Computed values

clean (110) facet of Mo, MoCl5 adsorbed on a full inhibitor layer of 1-hexyne (bound by BuCCH → C6H9* + ½ H2; 5.9 per nm²), less one molecule per cell,, 1.54 nm² cell
functional: transition-state theory on rev-vdW-DF2//r²SCAN+rVV10
remark: not checked against measurements; it binds more strongly between the inhibitors; the adsorbed precursor is ionized, so this holds only at about one per cell; with estimated vibrations
Arrhenius parameter E<sub>a</sub> of molecular desorption at 400 °C: 0.91 eV
log10 of the rate coefficient for molecular desorption in s⁻¹ at 250 °C: 8.0
log10 of the rate coefficient for molecular desorption in s⁻¹ at 400 °C: 10.0
log10 of the rate coefficient for molecular desorption in s⁻¹ at 550 °C: 11.2

β-Si<sub>3</sub>N<sub>4</sub>(0001) surface terminated with 6.0 OH nm⁻² and 6.0 NH nm⁻², bis(cyclopentadienyl)dimethylhafnium adsorbed, 1.50 nm² cell
functional: transition-state theory on optB88-vdW//r²SCAN+rVV10
remark: not checked against measurements; the slab has a lower form
Arrhenius parameter E<sub>a</sub> of molecular desorption at 250 °C: 0.68 eV
log10 of the rate coefficient for molecular desorption in s⁻¹ at 150 °C: 9.5
log10 of the rate coefficient for molecular desorption in s⁻¹ at 250 °C: 11.1
log10 of the rate coefficient for molecular desorption in s⁻¹ at 350 °C: 12.1
log10 of the rate coefficient for molecular desorption in s⁻¹ at 450 °C: 12.9

SiOCH, modeled as methylated amorphous SiO<sub>2</sub> with 2.8 Si-CH<sub>3</sub> and 1.4 OH per nm², 1-hexyne adsorbed, 1.45 nm² cell
functional: transition-state theory on optB88-vdW//r²SCAN+rVV10
remark: not checked against measurements; one patch of a glass that a learned potential made; the slab may have a lower form
Arrhenius parameter E<sub>a</sub> of molecular desorption at 250 °C: 0.87 eV
log10 of the rate coefficient for molecular desorption in s⁻¹ at 150 °C: 6.8
log10 of the rate coefficient for molecular desorption in s⁻¹ at 250 °C: 8.8
log10 of the rate coefficient for molecular desorption in s⁻¹ at 350 °C: 10.1
log10 of the rate coefficient for molecular desorption in s⁻¹ at 450 °C: 11.1

clean (110) facet of W, Mo(C6H6)2 adsorbed on a full inhibitor layer of acetylacetone (enol) (bound by Hacac → C5H7O2* + ½ H2; 2.7 per nm²), less one molecule per cell,, 1.48 nm² cell
functional: transition-state theory on optB88-vdW//r²SCAN+rVV10
remark: not checked against measurements; a structure isn't fully relaxed; with estimated vibrations
Arrhenius parameter E<sub>a</sub> of molecular desorption at 250 °C: 1.61 eV
log10 of the rate coefficient for molecular desorption in s⁻¹ at 150 °C: -1.6
log10 of the rate coefficient for molecular desorption in s⁻¹ at 250 °C: 2.1
log10 of the rate coefficient for molecular desorption in s⁻¹ at 350 °C: 4.6

bare Ru(0001), NH3 adsorbed on a full inhibitor layer of (dimethylamino)trimethylsilane (bound by SiMe3(NMe2) → SiC5H14N* + ½ H2; 1.9 per nm²), 1.57 nm² cell
functional: transition-state theory on optB88-vdW//r²SCAN+rVV10
remark: r2SCAN+rVV10 missed its lab check on layers' densities and losses
Arrhenius parameter E<sub>a</sub> of molecular desorption at 250 °C: 0.59 eV
log10 of the rate coefficient for molecular desorption in s⁻¹ at 150 °C: 9.3
log10 of the rate coefficient for molecular desorption in s⁻¹ at 250 °C: 10.7
log10 of the rate coefficient for molecular desorption in s⁻¹ at 350 °C: 11.6
log10 of the rate coefficient for molecular desorption in s⁻¹ at 450 °C: 12.2

a-Al<sub>2</sub>O<sub>3</sub> with an OH site density of 7.2 sites/nm², trimethylaluminium adsorbed on a full inhibitor layer of bis(dimethylamino)dimethylsilane (bound by SiMe2(NMe2)2 + H* → SiC4H12N* + C2H7N; 1.8 per nm²), 1.11 nm² cell
functional: transition-state theory on optB88-vdW//r²SCAN+rVV10
remark: not checked against measurements; one patch of a glass that a learned potential made; the slab has a lower form; with estimated vibrations
Arrhenius parameter E<sub>a</sub> of molecular desorption at 250 °C: 1.66 eV
log10 of the rate coefficient for molecular desorption in s⁻¹ at 150 °C: 0.0
log10 of the rate coefficient for molecular desorption in s⁻¹ at 250 °C: 3.8
log10 of the rate coefficient for molecular desorption in s⁻¹ at 350 °C: 6.4

a-HfO<sub>2</sub> with an OH site density of 6.7 sites/nm², (cyclopentadienyl)tris(dimethylamido)hafnium adsorbed on a full inhibitor layer of trichloro(propyl)silane (bound by Si(nPr)Cl3 + H* → SiC3H7Cl2* + HCl; 2.5 per nm²), 1.19 nm² cell
functional: transition-state theory on ωB97M-V//r²SCAN+rVV10
remark: not checked against measurements; one patch of a glass that a learned potential made; with estimated vibrations
Arrhenius parameter E<sub>a</sub> of molecular desorption at 250 °C: 0.82 eV
log10 of the rate coefficient for molecular desorption in s⁻¹ at 150 °C: 9.3
log10 of the rate coefficient for molecular desorption in s⁻¹ at 250 °C: 11.2
log10 of the rate coefficient for molecular desorption in s⁻¹ at 350 °C: 12.4